First-principles data

formula	space group	case	functional	remark	result
amorphous Al2O3 with 7.2 OH per nm²	-	reaction [C6H6N]* + Ru(tmm)(CO)3 → [C6H6N]Ru(tmm)(CO)2* + CO (Ru(tmm)(CO)3 = tricarbonyl(trimethylenemethane)ruthenium) at a full inhibitor layer of aniline (bound by aniline + OH* → C6H6N* + H2O; 4.5 per nm²), 1.11 nm² cell	ωB97M-V//r2SCAN+rVV10	not checked against measurements; from a constrained structure, not a true saddle; one patch of a glass that a learned potential made; the slab has a lower form	transition-state energy (relative to the separated reactants) 6.61 eV; activation barrier (from the adsorbed state) 7.14 eV
layered hexagonal GaN doped with 4.17 cat% B, held flat	-	-1% biaxial strain relative to the wurtzite phase's (0001) plane, one Ga₄₆B₂N₄₈ SQS cell	r2SCAN+rVV10	not checked against measurements	energy relative to the wurtzite film 584.7 meV per formula unit
monoclinic HfO₂	P2₁/c	phosphorus substituting for hafnium (P_{Hf}), charge state +1, P relaxed off-center	DFT-PBEsol	-	on-site force constant of P (softest direction) 39.5 eV/Å²; on-site force constant of P (intermediate direction) 53.4 eV/Å²; on-site force constant of P (stiffest direction) 60.7 eV/Å²
the gas-phase reaction GeH3(NEt2) → GeH2(NEt2) + H	-	-	a collision-limit estimate on ωB97M(2)//PBE0-D3(BJ)	not checked against measurements	log10 of an upper bound on the high-pressure rate constant in s⁻¹ (200 °C) -20.0; log10 of an upper bound on the high-pressure rate constant in s⁻¹ (300 °C) -13.6; log10 of an upper bound on the high-pressure rate constant in s⁻¹ (400 °C) -9.1
the gas-phase reaction AlMeCl2 + NH3 → AlCl2(NH2) + CH4	-	-	transition-state theory on ωB97M(2)//PBE0-D3(BJ)	not checked against measurements; the barrier from the reactants' complex may be much higher	log10 of the rate per molecule in s⁻¹ under 100 Pa of the co-reactant (200 °C) -0.2; log10 of the rate per molecule in s⁻¹ under 100 Pa of the co-reactant (300 °C) 0.3; log10 of the rate per molecule in s⁻¹ under 100 Pa of the co-reactant (400 °C) 0.6
gas-phase reaction Si(tBu)Cl3 → SiCl3 + tBu	-	-	r2SCAN-D4//PBE0-D3(BJ)	-	bond dissociation enthalpy at 298 K 315.9 kJ/mol
InGaZnO₄ (amorphous)	-	Zn atom (bonded to 3 O; to 4 O without the defect; 1.73 Å from the defect) at an O vacancy (charge 0; the missing O was bonded to 1 In, 1 Ga and 2 Zn; nearest metals Ga at 1.5 Å, Zn at 1.7 Å, In at 2.3 Å, Zn at 2.6 Å and Zn at 3.3 Å)	DFT-r2SCAN	not checked against measurements; a learned potential made the glass; with the core hole its sign may differ	initial-state Zn 1s binding-energy shift (relative to its element's mean in the defect-free film) 0.69 eV; initial-state Zn 1s binding-energy shift (relative to the same atom without the defect) 0.68 eV
dissociation of adsorbed cyclo[C(C(C)(CH₂))CCHC(CH₃)(O)CHCH] into cyclo[C(C(C)(CH₂))CCC(CH₃)(O)CHCH]* and H* on Ru(101̄1)	-	-	RPBE//rev-vdW-DF2	-	activation barrier from the adsorbed reactant 0.62 eV
the gas-phase dissociative electron attachment e⁻ + GeF4 → GeF3 + F⁻	-	-	CCSD(T)//ωB97X-D3(BJ)	not checked against measurements	thermochemical threshold energy at 0 K 2.09 eV
WCl₅ adsorbate on the (101) surface of α-cristobalite SiO₂ with a single silanol coverage of 4.9 per nm²	-	molecular adsorption, coverage 0.61 nm⁻²	r2SCAN+rVV10	-	net Bader charge on the adsorbate -0.06 e; vacuum level shift on adsorption 0.36 eV; magnitude of the adsorbate's Hirshfeld spin moment 0.97 μB
splitting of chemisorbed NbBr₅ into adsorbed NbBr₄ and a bromine adatom on Si-terminated NbSi₂(101̄2)	-	-	RPBE//rev-vdW-DF2	it probably has a faster way to split	activation barrier from the adsorbed reactant 0.12 eV; energy of the transition state relative to the gas-phase reactant -0.96 eV
gaseous SiCl3(NH3)	-	name: amminetrichlorosilicon	binary-encounter-Bethe (BEB) theory on Hartree-Fock orbitals with an ωB97M-V threshold	not checked against measurements	electron-impact ionization rate coefficient (Maxwellian electrons, kT = 2 eV) 4.8e-16 m³/s; electron-impact ionization rate coefficient (Maxwellian electrons, kT = 3 eV) 3.4e-15 m³/s; electron-impact ionization rate coefficient (Maxwellian electrons, kT = 5 eV) 2.1e-14 m³/s; electron-impact ionization rate coefficient (Maxwellian electrons, kT = 10 eV) 1.1e-13 m³/s
4H-SiC	P6₃mc	vacancy-fluorine pair (Vac_{Si}–Fᵢ), 4H polytype, charge -2, spin 1/2, on the quasi-cubic site of Si, about Cs symmetry, nucleus: C with 3 Si at 1.82 to 1.83 Å, with the most spin	r2SCAN on HSE06 geometries	in a test radical the isotropic part was over 25% off the all-electron value	isotropic ¹³C hyperfine coupling a 137 MHz; axial ¹³C hyperfine coupling b (A∥ = a + 2b) 60.5 MHz
Mo (110), bare	-	reaction NH3 → NH2* + H*, 1.12 nm² periodic slab, gas held at 10 Pa	transition-state theory on rev-vdW-DF2//r2SCAN+rVV10	this method missed its lab check on sticking probabilities	Arrhenius activation energy of the reaction from the adsorbed state (250 °C) 0.58 eV; log10 of the rate constant of the reaction from the adsorbed state in s⁻¹ (250 °C) 6.2; log10 of the reverse rate constant in s⁻¹ (250 °C) -2.2; log10 of the reaction probability per collision (250 °C) -0.1
a-InGaZnO (In:Ga:Zn = 4:1:1)	-	In atom (with a share of the trapped electrons; neighbours O at 2.08, 2.15 and 2.16 Å; nearest metal Zn at 2.74 Å; 1.78 Å from the defect) at an O vacancy holding one H (charge -1; as H on metal; the missing O was bonded to 1 In and 2 Ga; nearest metals Zn at 1.7 Å, In at 1.8 Å, In at 2.3 Å, In at 2.4 Å and Ga at 3.5 Å)	HSE06 ΔSCF on r2SCAN geometries	not checked against measurements; a learned potential made the glass; metals trap two of the electrons, and in HSE06 such forms are almost never as stable as charge +1; without the cell's charged background, about 0.2 eV higher per unit of positive charge	core-level In 3d binding-energy shift (relative to its element's mean in the defect-free film) 0.07 eV
gas-phase reaction Ir(C5Me5)(chd) + NH3 → Ir(NH2)(chd) + C5Me5H	-	chd: 1,3-cyclohexadiene	ωB97M(2)//PBE0-D3(BJ)	not checked against measurements	reaction enthalpy at 298 K 231.4 kJ/mol
RuSi	Pm3̄m	off-stoichiometric, +0.2 at.% Ru	RPBE + dilute-defect thermodynamics	the same calculation in r2SCAN missed its lab check on diffusion in compounds; a lower path may exist	effective activation energy at 300 °C of diffusion by the Ru interstitial, formation plus migration 7.37 eV; effective activation energy at 300 °C of diffusion by the Si interstitial, formation plus migration 6.60 eV
gaseous CH3F	-	name: fluoromethane	binary-encounter-Bethe (BEB) theory on Hartree-Fock orbitals with an ωB97M-V threshold	-	peak total electron-impact ionization cross section 3.94 Å²
B4 ZnO	-	interstitial arsenic (Asᵢ), chemical potentials referenced to the elemental phases	r2SCAN with HSE06 band edges	a lower state may be missing; an unsure finite-size correction; not checked against measurements	formation energy with Fermi level in mid gap 2.83 eV; most stable charge with Fermi level in mid gap 3 e
otherwise hydrogen-saturated 2×1 silicon (001) surface	-	band of the bend of H bonded to two Si (mixed with the bend of SiH bonded to two Si; the higher in wavenumber of 2 such; one mode per cell) at the reacting site after the step Cl* + H* → HCl(g) (with both atoms from the first of two neighbouring top atoms that aren't dimerised (SiH-Cl and SiH-H); each site atom also has an outer H), cell covering 2.4 square nanometres	DFT-PBEsol	the product may have lower forms	harmonic wavenumber 793 cm-1
C solute at the Σ13 (510)/[001] symmetrical tilt grain boundary of fcc Cu	-	one Cu atom replaced by solute per 0.98 nm² of GB, 1.2 Å from the boundary plane	DFT-r2SCAN	this method missed its lab check	segregation energy from an interstitial site in bulk Cu (negative if bound) -0.25 eV
an isolated pair of neutral Li and Mo atoms	-	lowest electronic state found, relative to the separate atoms	scalar-relativistic MP2	not checked against measurements	interaction energy (1.4 Å apart) 6.171 eV; interaction energy (1.5 Å apart) 4.701 eV
gaseous TiCl	-	name: titanium monochloride	binary-encounter-Bethe (BEB) theory on Hartree-Fock orbitals with an ωB97M-V threshold	not checked against measurements; Hartree-Fock's electronic state may differ from DFT's	total electron-impact ionization cross section at 8 eV 0.296 Å²; total electron-impact ionization cross section at 10 eV 0.834 Å²; total electron-impact ionization cross section at 12 eV 1.39 Å²; total electron-impact ionization cross section at 15 eV 2.73 Å²; total electron-impact ionization cross section at 20 eV 4.51 Å²; total electron-impact ionization cross section at 30 eV 6.37 Å²
NiAl(110) with 1.1 Br per nm² on its terrace	-	etch step *AlBr + *Br → AlBr2(g) (the Al is an adatom, and takes Br from the terrace), 0.92 nm² cell	RPBE//r2SCAN+rVV10	not checked against measurements	reaction energy (to the adsorbed products, before desorption) -0.32 eV